First-principles data

According to rev-vdW-DF2//r2SCAN+rVV10, the reaction O-WF5* + AlEt3 → O-WEtF4* + AlEt2F (ligand swap with a co-reactant; following O-H* + WF6 → O-WF5* + HF; the grafted W is bonded to one O of the surface) on silanol-terminated SiO2(101) in the α-cristobalite structure, αOH = 4.9 OH/nm² (single silanols only) (1.63 nm² cell) (remark: not checked against measurements; the saddle covers only part of the step) has an activation barrier (from the adsorbed state) of 0.50 eV, a transition-state energy (relative to the separated reactants) of -0.59 eV, a reverse barrier (from the adsorbed products) of 1.20 eV and an overall barrier (largest rise from any state to a later one, desorption included) of 1.33 eV.
According to ωB97M-V/SMD//B3LYP-D4, the second transition state in the aqueous cleavage of the Si-O bond of Si(OSiH3)2(OH)-OSiH3 (a cluster model of SiO2) by NH2OH (by its O) (3 further explicit waters, etchant at 1 mol/L, associative path; at this point: H transfer) has a Si-O Wiberg bond order (bond to the leaving group) of 0.44, an intrinsic atomic orbital charge on the central Si of 1.85 e and an intrinsic atomic orbital charge on the leaving O of -0.88 e.
At the ωB97M-V//ωB97X-D3(BJ) level, gaseous RhOCl(CO)2 (remark: the singlet is spin-contaminated, so the true gap may be twice this) shows an energy of the singlet relative to the triplet of 29.0 kJ/mol.
According to r2SCAN+rVV10, the reaction C5H7O2* + H2 → Hacac + H* at a full inhibitor layer of acetylacetone (enol) (bound by Hacac + NH2* → C5H7O2* + NH3; 3.4 per nm²) on amorphous Si3N4 film surface with NH2 and NH site densities of 4.3 and 4.3 nm⁻², respectively (1.16 nm² cell) (remark: this method missed its lab check on layers' densities and losses; its edge-sharing tetrahedra may be unusually reactive; one patch of a glass that a learned potential made; the slab has a lower form) has a reaction energy (from the separated reactants to the adsorbed products) of 0.22 eV, a reaction energy (from the separated reactants to the separated products) of 0.92 eV and a desorption energy of the gaseous product of 0.70 eV.
At the PW6B95-D3(BJ)//ωB97X-D3(BJ) level, the gas-phase reaction NH3 + cyclo[OSiH2OSiH2] → NH2SiH2OSiH2OH (second reactant: a molecular model of a siloxane ring of two Si; surface modeled: silica) (remark: not checked against measurements) shows an activation enthalpy at 298 K (from separated reactants, singlet path) of 39.4 kJ/mol.
According to r2SCAN+rVV10 on rev-vdW-DF2 geometries, an ordered monolayer of the alkyne C10H18 (Si-H* + R-C≡CH → Si-CH=CHR*, R = octyl) on Si(111), with one H on each top Si atom (3.13 molecules per nm², 2 per cell) (remark: not checked against measurements) has a reaction energy per molecule (from the uncoated surface and the gas, negative if favourable) of -2.57 eV.
According to HSE06 on r2SCAN geometries, an O atom (bonded to 1 Ga and 3 Zn; 3.47 Å from the defect) at interstitial H (charge -1; as a hydroxyl; nearest metals Ga at 2.4 Å, Zn at 2.5 Å, Zn at 2.5 Å, Zn at 2.6 Å and Zn at 3.0 Å) in amorphous Ga-Zn oxide (Ga:Zn = 1:2) (remark: such values missed their lab check; a learned potential made the glass; it may ionize in a larger cell; metals trap two of the electrons, and in HSE06 such forms are almost never as stable as charge +1) has a quadrupole coupling C_Q of ¹⁷O of -2.71 MHz.
According to r2SCAN+rVV10, individual Zn atom on a free-standing 1H-WS2 membrane with a hole of one W atom and the six S atoms bonded to it (where it lands) (remark: this method missed its lab check) has a distance from the sheet's mid-plane of 0.00 Å.
According to ωB97X-D3(BJ), an intermediate of the gas-phase reaction Si(OCH3)3(CH2CH2CH3) + Si(NH2)4 → Si(NH2)(OCH3)2(CH2CH2CH3) + Si(NH2)3(OCH3) (singlet, with both the old and the new bonds; second reactant: a molecular model of an amino group; surface modeled: silicon nitride) has an entropy at 298 K and 1 bar relative to the separated reactants of -215.8 J/(mol K) and a total Hirshfeld charge on the first reactant's atoms of -0.10 e.
At the scalar-relativistic r2SCAN level, an isolated Cd⁰–Ir⁰ atom pair (lowest electronic state found) shows a highest occupied orbital energy (1.5 Å apart) of -4.81 eV, a highest occupied orbital energy (1.6 Å apart) of -4.80 eV, a highest occupied orbital energy (1.8 Å apart) of -4.28 eV, a highest occupied orbital energy (2 Å apart) of -4.15 eV, a highest occupied orbital energy (2.2 Å apart) of -4.67 eV and a highest occupied orbital energy (2.4 Å apart) of -4.84 eV.
At the optB88-vdW//rev-vdW-DF2 level, Ti6O (P-31c, trigonal) (remark: not checked against measurements) shows a harmonic free energy of formation at 200 °C (from solid Ti and O2 gas at 1 bar) of -0.803 eV/atom, a harmonic free energy of formation at 300 °C (from solid Ti and O2 gas at 1 bar) of -0.786 eV/atom and a harmonic free energy of formation at 400 °C (from solid Ti and O2 gas at 1 bar) of -0.770 eV/atom.
At the scalar-relativistic r2SCAN level, an isolated Be⁰–F⁰ atom pair (lowest electronic state found, positive if the F end is positive) shows a dipole moment (0.25 Å apart) of -1.26 D, a dipole moment (0.3 Å apart) of -1.76 D, a dipole moment (0.35 Å apart) of -2.10 D, a dipole moment (0.4 Å apart) of -2.33 D, a dipole moment (0.45 Å apart) of -1.83 D and a dipole moment (0.5 Å apart) of 3.72 D.
According to HSE06 on r2SCAN+rVV10 geometries, rock salt AlN with Zn on 16.7% of the cation sites and Ti on 16.7% of the cation sites (stress-free, one quasi-random Al32Zn8Ti8N48 cell) (remark: the same calculation in r2SCAN+rVV10 missed its lab check) has an energy relative to the wurtzite phase of 254.9 meV per formula unit.
According to r2SCAN+rVV10//rev-vdW-DF2, Ti(CH3)2Cp2 adsorbed on Al-terminated Al3Ti(110) precovered with 2.7 CH3CH(CH2)CH3 per nm² (1.87 nm² cell) (remark: the same calculation in rev-vdW-DF2 missed its lab check on clean surfaces; the program warned about an electronic state; an adsorbed state may be short-lived; it may split as it lands) has an adsorption energy (negative if bound) of -1.03 eV.
According to B3LYP-D4/C-PCM, the aqueous-phase F⁻ attack that cleaves the Si–N bond of the SiN_x model cluster Si(NH2)(OH)2-N(SiH3)2 (3 further explicit waters, etchant at 1 mol/L, associative path) (remark: this method missed its lab check; ωB97M-V's Si-N barriers are far below those from measured etch rates) has a Gibbs energy rise at 25 °C (between the two points that set ωB97M-V's barrier) of 96.5 kJ/mol.
According to r²SCAN, nickel monoaluminide (Pm-3m, cubic) (under a constant hydrostatic pressure of 8 GPa, in shear on (110) along [001], other stresses relaxed, stress and strain counted from the hydrostatic state) has a strain normal to the plane (at 1.4% shear strain) of 0.0 %, a strain normal to the plane (at 3.5% shear strain) of 0.2 %, a strain normal to the plane (at 7% shear strain) of 0.9 %, a strain normal to the plane (at 10.5% shear strain) of 1.9 %, a strain normal to the plane (at 14% shear strain) of 3.2 % and a strain normal to the plane (at 17.5% shear strain) of 4.7 %.
According to r2SCAN+rVV10, the removal of one surface atom as MgF2(g) on initially bare MgO(100), after replacing 8.5 O per nm² by 2 F each (1.41 nm² cell) (remark: not checked against measurements; a rebuilt layer, which a real surface needn't reach; an upper bound) has a removal energy (at the easiest site found, with any ligands taken from the surface) of 4.95 eV.
At the ωB97M-V/SMD//B3LYP-D4 with 12 explicit outer waters level, aqueous [AuI3]²⁻ (trigonal planar, singlet) (remark: a species often fell apart among outer waters) shows a total intrinsic atomic orbital charge on the outer waters of -0.38 e.
According to DFT-LDA, orthorhombic Pca2_1 HfO2 with La and Ce on 6.25% and 3.12% of the cation sites and compensating V_O on 1.56% of the O sites (stress-free, one quasi-random Hf29La2CeO63 cell, uniform polarization reversal through the tetragonal structure) (remark: the same calculation in r2SCAN+rVV10 missed its lab check; the tetragonal structure is distorted; real films switch at far lower fields) has an intrinsic coercive field from the path's steepest slope (forward) of 21.0 MV/cm and an intrinsic coercive field from the path's steepest slope (backward) of 8.9 MV/cm.
According to r2SCAN+rVV10, the reaction 1/2 Cl2(g) → Cl(surface) on Cl-adsorbed W(110) (θ = 7.1 Cl/nm², initially adsorbate-free surface) (0.85 nm² cell) (remark: this method missed its lab check) has a mean reaction energy (from zero up to this coverage) of -2.93 eV and a mean reaction energy (from 4.7 per nm² up to this coverage) of -2.65 eV.
At the GGA-PBEsol level, a single In adatom on a free monolayer of MoS2, with one top S in 16 missing (unreacted with the surface) (remark: the same calculation in r2SCAN+rVV10 missed its lab check) shows a binding energy against the free atom (positive if bound) of 2.56 eV.
According to rev-vdW-DF2, the elementary step RhH* → Rh* + H* on the (110) surface of RhAl with mixed Al/Rh termination (remark: this method puts whole depositions too far uphill) has a reaction energy (each species adsorbed separately) of 0.01 eV.
According to r2SCAN+rVV10, w-ZnO with 4.17% Sn and 4.17% compensating vacancies on the cation sublattice (stress-free, one quasi-random Zn44Sn2O48 cell) has a mean Born effective charge of Zn (perpendicular to c) of 2.09 e, a mean Born effective charge of Zn (along c) of 2.13 e, a mean Born effective charge of Sn (perpendicular to c) of 3.33 e, a mean Born effective charge of Sn (along c) of 4.15 e, a mean Born effective charge of O (perpendicular to c) of -2.06 e and a mean Born effective charge of O (along c) of -2.12 e.
According to r2SCAN+rVV10, anatase TiO2 with 2 Al for Ti and 1 O vacancy in 8 formula units (one quasi-random cell, stress-free, space group P-1, the ideal anatase cell's axes a ≤ b) (remark: not checked against measurements; the anatase cell is partly reconstructed) has a lattice constant a of 3.404 Å, a lattice constant b of 3.623 Å, a lattice constant c of 10.293 Å, a volume per formula unit of 30.90 Å³ and a largest deviation of a cell angle from 90° of 12.6 degrees.
At the GGA-PBEsol level, LaOs2 (P63/mmc) (r2SCAN structure) shows a ballistic conductance per area (across the (0001) plane) of 0.561 ×10¹⁵ S/m², a ballistic conductance per area (across the (10-10) plane) of 0.612 ×10¹⁵ S/m², a ballistic conductance per area (across the (11-20) plane) of 0.620 ×10¹⁵ S/m² and a ballistic conductance per area (across the (10-11) plane) of 0.641 ×10¹⁵ S/m².
According to RPBE//r2SCAN+rVV10, the reaction Al* + 3 F* + 2 HNMe2(g) → Al vacancy + AlF(NMe2)2(g) + 2 HF(g) at a top Al atom (originally bonded to 5 F) on amorphous-phase AlF3 (1.39 nm² cell) (remark: r2SCAN+rVV10 missed its lab check on which materials etch; one site of one small amorphous model) has an overall reaction energy per atom removed of 4.53 eV.
According to r2SCAN on r2SCAN+rVV10 geometries, intact adsorbed benzene on clean Si-Co-Si trilayer-terminated CoSi2(111) (coverage 0.91 per nm²) has a work function with the adsorbate of 3.99 eV.
At the ωB97X-D3(BJ) level, gaseous WF6(SMe2) (name: (dimethyl sulfide)hexafluorotungsten) shows a Hirshfeld charge on the W atom of 0.88 e, a Hirshfeld charge on each F atom of -0.20 e and a Hirshfeld charge on the dimethyl sulfide ligand of 0.31 e.
At the B2GP-PLYP-D3(BJ)//ωB97X-D3(BJ) level, the TaF2(NH2)⁻ + F dissociation channel of electron attachment to an isolated TaF3(NH2) molecule (remark: not checked against measurements) shows a thermochemical threshold energy at 0 K of 5.16 eV.
At the PBEsol + Landauer transport level, the asymmetric 43.2° grain boundary (5 -8 4)/(-10 -2 1) (Σ35) in fcc Cu (remark: the same calculation in r2SCAN missed its lab check; a form of nearly equal energy has another resistance) shows a specific resistance of 0.178 fΩ m², a mean electron reflection probability (incident from the (5 -8 4) grain) of 16.6 %, a mean electron reflection probability (incident from the (-10 -2 1) grain) of 16.9 % and a Landauer conductance per area of 0.9410 ×10¹⁵ S/m².
At the r2SCAN ΔSCF on HSE06 geometries level, an O atom (bonded to 1 C at 1.39 Å, 1 Al at 1.99 Å and 1 Ga at 2.18 Å; bonded to the added C; 0.2 Å into the amorphous InGaZnO4 from the interface) at C on O's site with added H (charge +3; 0.3 Å into the amorphous InGaZnO4 from the interface) in a stack of a-Al2O3-coated a-InGaZnO4 (remark: atoms' shifts narrowly missed their lab check; one small model of the interface; includes a wider rearrangement of the stack; atoms move off their sites; a lower structure may be missing) shows a core-level O 1s binding-energy shift (relative to the mean line inside the amorphous InGaZnO4 without the defect) of 1.42 eV.
At the TASK level, ScPd (Pm-3m, cubic) (remark: not checked against measurements) shows a product ρλ of resistivity and mean free path (constant mean free path) of 7.86 ×10⁻¹⁶ Ω m².